DFT results

At the DFT (r2SCAN) level, orthorhombic TaCrMn [Imma] shows a density of states within about 0.2 eV of the Fermi energy of 0.862 states/eV per atom, a spin polarization P close to the Fermi level of 34.87 % and a maximum spin magnetic moment on a single atom of 2.133 Bohr magnetons.

At the DFT (PBEsol) level, Sr2NaLaIr [P4/mmm] shows a density of states within about 0.2 eV of the Fermi energy of 0.603 states/eV per atom, an isotropic shear modulus μ (Hill approximation) of 16.22 GPa, a Young's modulus E in the Hill approximation of 41.50 GPa, a c11 of 52.81 GPa, a c12 of 10.02 GPa and a c13 of 17.96 GPa.

According to DFT (r2SCAN), D022 TaNi3 [I4/mmm] (-3.6% biaxial strain in the (001) plane, other dimensions held) has a density of states within about 0.2 eV of the Fermi energy of 0.341 states/eV per atom, a ⟨v_F⟩ of 4.751 10⁵ m/s, a strain energy E_s of 59.67 meV per atom and a mean in-plane stress σ_∥ (positive = tensile) of -24.17 GPa.

According to r2SCAN+SOC, Hf4InAl [P-6m2] has a density of states within about 0.2 eV of the Fermi energy of 0.911 states/eV per atom.